Calculated properties

W4TaMo3 (Pm) by PET-OMat-S (machine-learned potential) → transverse speed of sound in a polycrystal 2.452 km/s, elastic Debye temperature 321.9 K
(100)-oriented orthorhombic NiZrSi₂ surface (Pmn2₁), 7.7 Å thick layer by LDA → density of states within about 0.2 eV of the Fermi level 0.343 states/eV per atom
rhombohedral CoPtO₂ (R-3m), Cu replacing Co (CuCo), x_Cu = 14.3% by PBE → density of states within about 0.4 eV of the Fermi level 0.370 states/eV per atom, spin polarisation near the Fermi level -16.75 %, largest spin moment on one atom 0.649 μB
trigonal GaInSSe (P3m1), Pb replacing Ga (PbGa) (next to 1 Ga and 3 S), 1 of 8 replaced by PBE+D3(BJ) → substitution energy 1.46 eV
rhombohedral ordered Si₂.₅Ge₀.₅N₄ (R-3m) by PET-MAD-S 1.6 (machine-learned potential) → volume 8.5 Å³ per atom
hexagonal CdMgCaS₃ (P-62m) by PBE → formation energy -1.23 eV per atom
(100)-oriented monoclinic GeSiN₂O surface (P2₁), 9.7 Å thick layer by PBE → surface energy 1.59 J/m²
monoclinic ordered Ga₀.₇₅Al₀.₂₅Sb (Pm), neutral Ga antisite on the Al site (GaAl) (site 2 of 2), 32-atom cell, chemical potentials of the pure elements by PBE → formation energy 0.01 eV
(110)-oriented alpha-ZnCl₂ surface, 5.8 Å thick layer by PBE+D3 (remark: doubtful: it includes the strain energy of another functional's geometry) → surface energy 0.29 J/m²
(001)-oriented tetragonal ordered Sc₀.₅In₀.₅N surface (I4₁/amd), 9.1 Å thick layer by PBEsol → surface energy 1.11 J/m²
orthorhombic ordered Sn₀.₅Ge₀.₅Se (Pmc2₁), 2D slab, 3L by LDA (remark: doubtful) → ionization potential 5.02 eV
hexagonal AgZn₇ (P-6m2) by r2SCAN → density of states within about 0.4 eV of the Fermi level 0.181 states/eV per atom
CsTaTe3 (P63/mmc), (10-10) surface, 13.8 Å film by WC (remark: doubtful: it includes the strain energy of another functional's geometry) → surface energy 0.15 J/m²
Mg2Si (Fm-3m), (110) surface, 11.2 Å film by PET-OMAD-S (machine-learned potential) → surface energy 0.89 J/m²
(11-20)-oriented trigonal NbTaCN surface (P3m1), 6.0 Å thick layer by r2SCAN → mean distance to the nearest neighbour 2.077 Å, distance between the film's outermost nuclei 4.469 Å, shortest distance between two atoms 1.997 Å
monoclinic SnGe₄Se₂Te₃ (Cm), neutral vacancy on the Te sublattice (VTe) (site 1 of 3), cell size N_atoms = 30 by HSEsol → calculated widest gap near the Fermi level 0.549 eV, calculated gap between filled and empty levels 0.549 eV
C14 Mg₂Ca, La replacing Ca (LaCa), 1 of 12 replaced by PBEsol → lattice constant a 6.197 Å, lattice constant c 9.963 Å, mean distance from the doped site to its 16 nearest neighbours 3.641 Å, change in volume per atom -0.027 %
hexagonal MoSeTe (P-6m2), neutral Se antisite on the Te site (SeTe), cell size N_atoms = 24 by r²SCAN+rVV10 → calculated widest gap near the Fermi level 0.644 eV, calculated gap between filled and empty levels 0.644 eV
hexagonal WSi2 (P6222) by r2SCAN (remark: doubtful: the gap is so narrow that the bands may be crossed or inverted) → calculated band gap 0.13 eV [measured: WSi2 (hexagonal, P6222): band gap 0.4 eV (film, thermal gap from intrinsic region above 800 K, metastable phase, sheet resistivity vs temperature)]
(11-20)-oriented trigonal Al₃NiPt surface (P3m1), 4.1 Å thick layer by PBE → surface energy 1.50 J/m²
(100)-oriented orthorhombic Ga₅NP₃As surface (Imm2), 5.6 Å thick layer by PBEsol → work function 4.98 eV
monoclinic Bi₂Sb₄Te₉ (C2/m), 2D slab, 2L by PBE+D3(BJ) → mean distance to the nearest neighbour 3.034 Å, height between the outermost atoms 17.66 Å, mean spacing of the layers 10.09 Å
monoclinic ordered In₀.₇₅Ga₀.₂₅Se (Pm) by PBE+D3(BJ) → shear modulus (Hill average) 15.96 GPa, Young's modulus (Hill average) 40.24 GPa, highest zone-centre vibration of the computed cell 253.6 cm⁻¹, energy of mixing from InSe and GaSe in the R3m structure 12.64 meV/atom
(110)-oriented orthorhombic NiFeB surface (Fmmm), 3.6 Å thick layer by PBEsol → mean distance to the nearest neighbour 1.963 Å, distance between the film's outermost nuclei 2.530 Å, shortest distance between two atoms 1.825 Å